RPBE//rev-vdW-DF2 predicts that CCCCC on the (321) surface of molybdenum (remark: the same calculation in rev-vdW-DF2 missed its lab check) has a ΔE_f [CH4(g)/H2(g) reference] of 7.06 eV. r2SCAN+rVV10 predicts that a single Cu adatom at an A-type step on Cu(111) with 50% Ni in the edge row, at every other site (remark: this method missed its lab check on metal adatoms; the added element's arrangement is assumed) has an adsorption energy at the step foot, relative to the free atom (negative = bound) of -3.942 eV.